First-principles data

According to r2SCAN meta-GGA, Se4Ta7Y (C2/m, monoclinic) (two dopants in close proximity) has a DOS within ~0.4 eV of EF of 0.535 states/eV per atom.

According to PBEsol+D3, a substitutional Cd impurity at the In site (Cd_In) in ordered In0.25Ga0.75 (P4mm, tetragonal) (1-in-8 replacement) (remark: doubtful) has a DOS within ~0.4 eV of EF of 0.386 states/eV per atom.